First-principles data

Within HSE06 (relaxed in HSE06), an interstitial O2 molecule in amorphous Ga-Zn oxide (Ga:Zn = 5:1) (at a site beside a void where it rests at charge 0 as a triplet O2 molecule, with O bonded to no metal, and O bonded to no metal) (remark: a learned potential made the glass; not checked against measurements, and a related check on crystals missed; one site in one model) is found to have a (0/2−) transition level below the conduction band of 0.85 eV, a (0/−) acceptor level below the conduction band of 1.08 eV and a (−/2−) double acceptor level below the conduction band of 0.62 eV.

gaseous GaMe2(Me-amd) (name: (N,N'-dimethylacetamidinato)dimethylgallium) was studied in B2GP-PLYP-D3(BJ)//ωB97X-D3(BJ) (remark: not checked against measurements), where its ionization energy without geometry relaxation equals 7.78 eV and its adiabatic ionization energy equals 7.47 eV.

Within r2SCAN+rVV10, wurtzite-structure Al₀.₇₅Sc₀.₂₅N with 6.25% cation-site occupancy by hafnium and 2.08% charge-compensating metal-site vacancies ((0001) monodomain film, in-plane biaxial strain -3%, a single quasi-random Al₃₂Sc₁₂Hf₃N₄₈ configuration) is found to have a clamped-ion term e33^(0) of -0.61 C/m2, an internal-strain contribution to the piezoelectric constant e33 of 2.48 C/m2 and an elastic constant C33 without internal-strain relaxation of 423 GPa.

An In atom (neighbours O at 2.02, 2.05, 2.06 and 2.13 Å; nearest metal Ga at 3.24 Å; 2.78 Å from the defect) at an O vacancy (charge +1; the missing O was bonded to 2 In and 2 Ga; nearest metals Ga at 1.9 Å, In at 2.3 Å, Ga at 2.5 Å, In at 2.8 Å and In at 3.6 Å) in a-InGaZnO (In:Ga:Zn = 2:3:1) was studied in DFT-r2SCAN (remark: a learned potential made the glass; it may ionize in a larger cell; this form is never the stable one in HSE06), where its integrated s spin density within the atom's PAW sphere equals 0.003 electrons, its l = 1 projected spin population in the atom's PAW augmentation sphere equals 0.001 electrons and its n_d↑ − n_d↓ in the atom's PAW sphere equals 0.001 electrons.

Within DFT (LDA), a (111)-oriented SrTiO₃/BaTiO₃ perovskite superlattice (2 and 2 cation planes in turn, stress-free, space group Cm, pseudocubic axes a ≤ b ≤ c) (remark: the same calculation in PBEsol on the r2SCAN+rVV10 structure missed its lab check) is found to have an optical dielectric constant along the a axis of 6.33, a b-axis optical permittivity of 6.33 and an electronic (ion-clamped) permittivity along c of 6.29.

Within r2SCAN+rVV10, the polar Pca2₁ phase of Hf₀.₅Zr₀.₅O₂ with 12.5 cat.% Te (zero stress, one Hf₁₄Zr₁₄Te₄O₆₄ SQS supercell, coherent switching path through the t-phase) (remark: this method missed its lab check; the tetragonal structure is distorted; real films switch at far lower fields) is found to have a forward-switching intrinsic E_c, from the steepest gradient of the energy–polarization path of 23.5 MV/cm and an intrinsic switching field from the maximum slope of the energy path, backward of 38.6 MV/cm.

Within r2SCAN+rVV10//rev-vdW-DF2, the surface step CCHCH₂CCCH₂CH₂CHO* + O* → CCHCH₂CCCH₂CH₂CO* + OH* on the (211) face of iridium (remark: the same calculation in rev-vdW-DF2 missed its lab check) is found to have a ΔE‡ from the separately adsorbed reactants of 1.88 eV.

An O atom (bonded to 1 In, 1 Ga and 1 Zn; 2.46 Å from the defect) at interstitial H (charge -1; as H on metal; nearest metals In at 1.8 Å, In at 1.9 Å, Ga at 2.8 Å, In at 3.4 Å and Ga at 3.5 Å) in a-InGaZnO (In:Ga:Zn = 2:1:1) was studied in HSE06 on r2SCAN geometries (remark: such values missed their lab check; a learned potential made the glass; usually not the lowest form at this charge), where its C_Q(¹⁷O) equals 4.27 MHz.

The reaction OH(surface) + HF(g) → F(surface) + H2O(g) on hydroxylated wurtzite ZnO(0001) (5.6 bridging OH nm⁻²) after F substitution of 0.9 OH nm⁻² (surface area of 1.08 nm² per cell) was studied in rev-vdW-DF2//r2SCAN+rVV10 (remark: not checked against measurements; the polar slab has an unscreened field), where its mean reaction energy between zero coverage and this coverage equals -0.38 eV.

A rhodium-on-zirconium substitution (Rh_{Zr}) in monoclinic zirconium dioxide in P2₁/c (lowest formation energy configuration for each q) was studied in DFT-HSE06 (remark: not checked against measurements), where its relaxation volume at charge -1, Fermi level at the top of the valence band equals -1.2 Å³, its relaxation volume (charge state -1, electron reservoir at the CBM) equals -0.6 Å³, its biaxial strain coefficient of the formation energy ((001) plane, tensile strain positive) in charge state -1, Fermi energy at the valence-band maximum equals 36 meV/% and its strain derivative of the defect formation energy under uniaxial tension along [100], charge state -1, Fermi level at the VBM equals -35 meV/%.

The reaction HBpin → B(pin)* + H* (HBpin = pinacolborane) on bare Cu(111) (0.88 nm² cell) was studied in optB88-vdW//r2SCAN+rVV10 (remark: not checked against measurements), where its energy of the adsorbed products relative to the separated reactants equals -0.42 eV.

The reaction MoOCl4 → MoOCl3* + Cl* (with one of the surface's O pulled off it and onto the Mo) on a-Ta₂O₅ slab with 4.7 surface OH per nm² (A = 1.27 nm² per cell) was studied in r2SCAN+rVV10 (remark: one patch of a glass that a learned potential made; other bonds change too; the slab has a lower form), where its length of the Mo-O bond created by the reaction, measured in the product equals 1.69 Å and its length of the Cl-Ta bond created by the reaction, measured in the product equals 2.45 Å.

Within ωB97X-D3(BJ), gaseous Mo(C2H4)(CO)5⁺ (doublet, cation of: pentacarbonyl(ethylene)molybdenum) is found to have a zero point energy (ZPE) of 2.597 eV.

a shorted capacitor of tetragonal (P4mm) BaTiO3 (001) between SrO-ended SrRuO3(001) electrodes (17 cation planes thick, ending in TiO2, at -3% biaxial strain, cubic perovskite SrRuO3 strained to fit the film, abrupt single-domain model, planes counted from the interface that the polarization points away from) was studied in r2SCAN+rVV10 (remark: not checked against measurements), where its out-of-plane polar cation–anion displacement in cation layer 13 equals 0.19 Å, its out-of-plane polar cation–anion displacement in cation layer 14 equals 0.17 Å, its out-of-plane polar cation–anion displacement in cation layer 15 equals 0.19 Å, its out-of-plane polar cation–anion displacement in cation layer 16 equals 0.17 Å and its out-of-plane polar cation–anion displacement in cation layer 17 equals 0.16 Å.

Within DFT-PBEsol, vacancy-compensated Sc-doped Pca2₁ Hf₀.₅Zr₀.₅O₂, Sc on 12.5% of cation sites and vacancies on 3.12% of O sites ((001) film, 0% epitaxial strain, one Hf₁₄Zr₁₄Sc₄O₆₂ SQS supercell) (remark: not checked against measurements) is found to have a lattice constant a of 5.209 Å, a lattice constant b of 5.038 Å and a lattice parameter c of 5.076 Å.

Within DFT-PBEsol, the tetragonal polymorph of HfO₂ (P42/nmc) with cerium replacing 6.25% of the host cations (in-plane lattice fixed to the polar phase's (111) plane at 0% biaxial strain, most stable orientation of this phase, one Hf₃₀Ce₂O₆₄ special quasirandom structure) (remark: the same calculation in r2SCAN+rVV10 missed its lab check; functionals disagree widely) is found to have a mean static relative permittivity at constant strain of 78.4, a static ε_zz at fixed strain, z along the film normal and the fourfold axis at about 55° to z of 85.9, a smallest principal static relative permittivity, strain-clamped of 19.6, a second-largest principal static permittivity at constant strain of 92.6 and a highest principal static relative permittivity at constant strain of 122.9.